First-principles data

When O_i at the SiO₂/GaN interface for both polarities of GaN (3.0 Å into the GaN from interface 1, the Ga face, (0001), of GaN against SiO2, bonded to 4 Ga at charge +2, bonded to 3 Ga + 1 N at charge 0, Fermi level at the VBM of GaN, against O2 molecules) is calculated with HSE06 (remark: one site in one model; not checked against measurements), the formation energy, charge state 0 is 1.49 eV.